Simulation summary

Formula; Space group; Functional; Result
La6Ge2SiSe3; C2/m; r²SCAN+rVV10; "400–700 nm absorption cross section per volume of a sphere in water in the small-particle limit 14 μm²/μm³; 700–1350 nm absorption cross section per volume of a sphere in water in the small-particle limit 7.5 μm²/μm³"
K4Au2SbP; Amm2; r²SCAN+rVV10; me* 0.34 mₑ